Computed values

DFT (r2SCAN) gives SrLaY<sub>2</sub>Ru (space group #123) a L* value of 74, a CIELAB a* of 1, a CIE b* of -7 and a chroma C* of 7. DFT (r2SCAN) gives V2RhIr5 (space group Amm2) a L* value of 85, a CIELAB a* of 0.00, a CIE b* of -3 and a chroma C* of 3. DFT (r2SCAN) gives CaIrIn<sub>2</sub>Al<sub>2</sub> (space group #51) a L* value of 80, a CIELAB a* of 0.00, a CIE b* of -4 and a chroma C* of 4. DFT (r2SCAN) gives MgRh<sub>2</sub>In<sub>2</sub> (space group #127) a L* value of 75, a CIELAB a* of -3, a CIE b* of 8 and a chroma C* of 9.